DFT results

PBEsol+DMFT predicts that Ba₃Mn₂CoO₉ in R3m has a largest lasting moment of a d shell in the paramagnet of 2.916 μB and a largest instantaneous moment of a d shell of 3.137 μB.
GGA-PBEsol gives Ca substituting for Fe in FeSi2 in P4/mmm (1 in 8) a density of states within about 0.4 eV of the Fermi level of 0.493 states/eV per atom, a spin polarisation near the Fermi level of 11.77 %, a net spin moment of the cell of 1.817 μB and a largest spin moment on one atom of 0.322 μB.
DFT-LDA predicts that the (100) surface of SrCuNiP2 in I-4m2 (6.0 Å film) has a work function of 3.9 eV.
mBEEF predicts that L12 PdCu₃(311) (6.6 Å film) has a work function of 4.7 eV.
GGA-PBEsol gives Nb₆Mo₅Co(001) in Immm (20.2 Å film) a surface energy of 3.0 J/m².
HSE gives RuCo₂CuAl₄(100) in I4/mmm (3.9 Å film) a net moment of 0.4 μB per atom.
r²SCAN+rVV10 predicts that fluorine incorporated on the nitrogen sublattice (next to 6 Hf) in ordered Hf₁.₅Zr₀.₅N in P-3m1 (1 in 12) has a density of states within about 0.4 eV of the Fermi level of 0.567 states/eV per atom.
r²SCAN predicts that Sc₃Ni₃LiZn₂Al₃ in Imm2 has an energy of formation of -0.5 eV per atom.
r²SCAN+D3(BJ) gives CsRb2Au3As2 in R-3m a hole mass (harmonic mean over directions) of 0.631 m_e.
GGA-PBEsol gives Sc₅Ir₆Sn in C2/m a density of states within about 0.4 eV of the Fermi level of 0.314 states/eV per atom.
HSE06+D3(BJ) predicts that a neutral sulfur-site vacancy (site 2 of 3) in TaPt₂S₃Se₃ in P3m1 (36-atom cell) has a density of states within about 0.4 eV of the Fermi level of 0.247 states/eV per atom.
r²SCAN predicts that CaMgAuIn in Cmc2₁ has an energy of formation of -0.6 eV per atom.
r²SCAN predicts that Ag₅Al in P-62m has a density of states within about 0.2 eV of the Fermi level of 0.255 states/eV per atom.
HISS predicts that Mn6FeCo5 in Immm has a density of states within about 0.4 eV of the Fermi level of 0.499 states/eV per atom, a spin polarisation near the Fermi level of -66.46 % and a largest spin moment on one atom of 3.663 μB.
PET-OMat-S (machine-learned potential) gives AgCuAlInTe₄ in I-4 an energy of formation of -0.3 eV per atom.
DFT-LDA gives Sc₂HfIr₂ in P-3m1 a density of states within about 0.4 eV of the Fermi level of 0.617 states/eV per atom.